OH-terminated α-cristobalite SiO$_{2}$(101), 4.9 single SiOH/nm², reaction O-H* + ZrCp(NMe2)3 → O-Zr(C5H5)(NMe2)2* + HNMe2 (first ligand exchange), surface cell area 1.63 nm² by ωB97M-V//r²SCAN+rVV10 (remark: r2SCAN+rVV10 missed its lab check on barriers; a barrierless path may exist; a higher saddle may lie on the way; the saddle covers only a later part of the step; the saddle covers only part of the step) -> reverse activation barrier measured from the adsorbed final state 0.39 eV